{"formula": "Bi2ScS4I", "sg": "C2/m", "xc": "r2SCAN meta-GGA", "theoretical smallest direct gap [eV]": 1.782}
{"formula": "MgTiFe₄", "sg": "F4̄3m", "case": "+1% [111] uniaxial strain", "xc": "DFT-LDA", "density of states within about 0.2 eV of the Fermi level [states/eV per atom]": 0.780, "spin polarisation near the Fermi level [%]": 4.11, "largest spin moment on one atom [μB]": 1.357, "magnetocrystalline anisotropy (positive for an easy axis) [meV/atom]": -0.001, "magnetocrystalline anisotropy per volume (positive for an easy axis) [MJ/m³]": -0.016, "orbital moment of the most magnetic element [μB]": 0.037}
{"formula": "Cr₄AgHgSe₈", "sg": "F4̄3m", "xc": "DFT (PBEsol)", "elastic constant C44 [GPa]": 19.46, "largest spin moment on one atom [μB]": 2.832, "Poisson's ratio (Hill average)": 0.395, "longitudinal speed of sound in a polycrystal [km/s]": 3.953, "transverse speed of sound in a polycrystal [km/s]": 1.649, "elastic Debye temperature [K]": 200.4}
{"formula": "In4SbSe3", "sg": "I4/mmm", "case": "+0.5% biaxial strain in the (001) plane", "xc": "r2SCAN meta-GGA", "volume [Å³/atom]": 26.0}
{"formula": "LaYbSe₂S", "sg": "Cmc2₁", "xc": "r2SCAN meta-GGA", "remark": "4f levels left out", "hole mass (harmonic mean over directions) [m_e]": 0.549}
{"formula": "V₃CrC₄", "sg": "P4/mmm", "xc": "HSEsol", "bulk modulus [GPa]": 369}
{"formula": "Zn₃InAlSe₆", "sg": "R3", "xc": "DFT-LDA", "electron effective mass [m_e]": 0.13}
{"formula": "Ca2Pd4As3Sb", "sg": "P-4m2", "case": "on the lattice of Ba2Pd4As3Sb", "xc": "r2SCAN meta-GGA", "mean distance to the nearest neighbour [Å]": 2.738, "mean distance from the Ca site to its 18 nearest neighbours [Å]": 3.533}
{"formula": "TiFe₅B₂", "sg": "Immm", "case": "at the lattice parameters of HfFe₅B₂", "xc": "DFT (PBEsol)", "magnetic moment [μB/atom]": 1.13}
{"formula": "C₁₈H₁₄O₂S₂", "sg": "P1̄", "case": "at a pressure of 1 GPa", "xc": "SCC-DFTB+LJ (tight binding)", "theoretical band gap [eV]": 1.30}
{"formula": "Hg₇Se₅Te₂", "sg": "R3m", "case": "under biaxial strain of -1.5% in the (0001) plane", "xc": "PET-OMAD-S+D3(BJ) (machine-learned potential)", "energy relative to the unstrained cell [meV/atom]": 3.086, "mean in-plane stress, positive in tension [GPa]": -1.115}
{"formula": "Al6N5As", "sg": "R3", "xc": "HSE06 hybrid DFT", "elastic Debye temperature [K]": 762.4}
{"formula": "Pb2VO4", "sg": "I4/mmm", "case": "on the lattice of Ba2VO4", "xc": "PBEsol+SOC", "magnetic moment [μB/atom]": 0.13}
{"formula": "lead(II) metavanadate (PbV₂O₆)", "sg": "P3̄1m", "xc": "r2SCAN meta-GGA", "hole mass (harmonic mean over directions) [m_e]": 0.596}
{"formula": "FeCo₄Pd₂Pt₃", "sg": "Pmm2", "case": "at a pressure of 5 GPa", "xc": "DFT (PBEsol)", "longest distance from Fe to its first shell of neighbours [Å]": 2.682, "change in volume [%]": -2.013}
{"formula": "Na₅CuO₂Te", "sg": "P4/mmm", "case": "[100], [001] shear strain component = +1.2%", "xc": "HSE06 hybrid DFT", "theoretical band gap [eV]": 2.71}
{"formula": "Co₃Pd₄Ni", "sg": "Pmm2", "case": "-0.5% [010] uniaxial strain", "xc": "PET-OMat-S (machine-learned potential)", "volume [Å³/atom]": 13.3}
{"formula": "dirubidium manganese tetrafluoride (Rb₂MnF₄)", "sg": "Fmmm", "xc": "DFT (PBEsol)", "remark": "doubtful", "hole mass (harmonic mean over directions) [m_e]": 7.577}
{"formula": "Na₂ZnCdAs₂", "sg": "P4̄m2", "xc": "r2SCAN meta-GGA", "hole mass (harmonic mean over directions) [m_e]": 0.162}
{"formula": "iron hemiboride (Fe₂B)", "sg": "I4/mcm", "case": "under biaxial strain of +1.2% in the (001) plane", "xc": "DFT (PBEsol)", "energy relative to the unstrained cell [meV/atom]": 4.215, "mean in-plane stress, positive in tension [GPa]": 6.533}
{"formula": "NiSiP2", "sg": "P-4m2", "case": "-0.5% biaxial strain in the (001) plane", "xc": "r2SCAN meta-GGA", "volume [Å³/atom]": 16.5}
{"formula": "ScNbF₈", "sg": "Amm2", "xc": "DFT-LDA", "theoretical band gap [eV]": 4.36}
{"formula": "PbGeSi", "sg": "P3̄m1", "xc": "rMS-RPBEl", "density of states within about 0.2 eV of the Fermi level [states/eV per atom]": 0.433}
{"formula": "BaBF₅", "sg": "Pmn2₁", "case": "under biaxial strain of +1.5% in the (001) plane", "xc": "r2SCAN meta-GGA", "energy relative to the unstrained cell [meV/atom]": 1.069, "mean in-plane stress, positive in tension [GPa]": 1.351}
{"formula": "Zr4InBi", "sg": "Cmmm", "case": "+3% biaxial strain in the (100) plane", "xc": "MACE-MPA-0 (machine-learned potential)", "volume [Å³/atom]": 23.7}
{"formula": "C5H5BrIN", "sg": "P21/m", "xc": "rVV10", "lowest optical phonon at the zone centre (negative if imaginary) [cm⁻¹]": 21.70}
{"formula": "LiLaO₂", "sg": "R3̄m", "xc": "MACE-MPA-0+D3(BJ) (machine-learned potential)", "remark": "doubtful: the cell is unstable against strain in DFT", "elastic constant C44 [GPa]": 27.57, "Poisson's ratio (Hill average)": 0.350, "longitudinal speed of sound in a polycrystal [km/s]": 4.425, "transverse speed of sound in a polycrystal [km/s]": 2.124, "elastic Debye temperature [K]": 295.1}
{"formula": "Co2AuCuSn4", "sg": "P-3m1", "xc": "r2SCAN meta-GGA", "elastic constant C33 [GPa]": 204.4, "elastic constant C44 [GPa]": 61.18, "Poisson's ratio (Hill average)": 0.318, "longitudinal speed of sound in a polycrystal [km/s]": 4.279, "transverse speed of sound in a polycrystal [km/s]": 2.210, "elastic Debye temperature [K]": 279.0}
{"formula": "CrPd₆In", "sg": "P4/mmm", "xc": "DFT (PBEsol)", "density of states within about 0.4 eV of the Fermi level [states/eV per atom]": 0.911, "largest spin moment on one atom [μB]": 2.765}
{"formula": "titanium aluminium carbide 312 MAX phase", "measured": "a = 3.07, c = 18.57 Å (MAX phase), density = 4.2 g/cm³ (312 MAX phase)", "xc": "r2SCAN meta-GGA", "lattice constant a [Å]": 3.069, "lattice constant c [Å]": 18.63, "density [g/cm³]": 4.252, "mean distance to the nearest neighbour [Å]": 2.230, "shortest distance from C to its first shell of neighbours [Å]": 2.072, "longest distance from C to its first shell of neighbours [Å]": 2.194}
{"formula": "2H-strontium nickelate", "xc": "r²SCAN+rVV10", "volume [Å³/atom]": 11.7}
{"formula": "RbK₂Cu₃P₂", "sg": "R3̄m", "case": "+1.5% [112̄0] uniaxial strain", "xc": "PET-OMat-S+D3(BJ) (machine-learned potential)", "volume [Å³/atom]": 22.8}